OH-terminated m-ZrO2(-111) (4.5 bridging OH nm⁻²), N atom (bonded to 2 C and Hf, and to Zr of the surface; one of 2 alike) of intact adsorbed HfCp(NMe2)3, 0.75 nm⁻² coverage
functional: HSE06 ΔSCF on r2SCAN+rVV10 geometries
remark: its lab check passed, but had no case like this; partly dissociated, with a bond stretched by over 18%; at best metastable, as a reacted form is lower; a bond of the surface opens
N 1s BE (vs. E_vac of the adsorbate-free surface, one-point calibration to experiment): 402.59 eV